DFT results

Au8Ag3Al2 [Cmmm], (010) surface, 22.4 Å film
functional: HSE
E_vac − EF: 4.27 eV

MgNZr3 [Cmcm]
functional: r²SCAN
lattice parameter a: 3.322 Å
unit-cell edge length b: 12.18 Å
cell length c: 9.233 Å